{"formula": "PuMnCd2O6", "sg": "R-3, No. 148", "xc": "r²SCAN+U", "sizes of spin moments (with spin-orbit coupling, Mn) [μB]": 2.86, "sizes of spin moments (with spin-orbit coupling, Pu) [μB]": 3.26, "net spin moment (with spin-orbit coupling) [μB per formula unit]": 6.84}
{"formula": "Pd3MgCa2Si4", "sg": "P-4m2, No. 115", "xc": "r2SCAN", "shear modulus [GPa]": 34.1, "Young's modulus [GPa]": 91.8, "Poisson ratio": 0.34, "density [g/cm³]": 4.92, "hydrostatic bulk modulus [GPa]": 97.9, "universal anisotropy index": 0.13}